First-principles data

PBE0@PBE run on β-Y₂Si₂O₇, antimony on the silicon site, 1/6 substitution finished: computed largest Eg near the Fermi energy = 2.622 eV, computed energy separation between the highest filled and lowest empty states = 2.587 eV, total magnetization of the cell = 1 μ_B, largest local spin magnetic moment μ_spin = 0.172 μ_B
HSE06@PBE run on rhombohedral MgSiO₃ (No. 155) finished: computed largest Eg near the Fermi energy = 6.794 eV, computed energy separation between the highest filled and lowest empty states = 6.794 eV; vs lab value: MgSiO3 (enstatite, Pbca): band gap = 8.8 eV (300 K, normal-incidence specular reflectance)